DFT results

| formula | space group | system | functional | net spin magnetisation per cell [Bohr magnetons] | max. atomic spin moment ms [Bohr magnetons] |
|---|---|---|---|---|---|
| CuLaO₃ | Ama2 | La-site Ca, 1-in-8 replacement | GGA-PBEsol | 1 | 0.108 |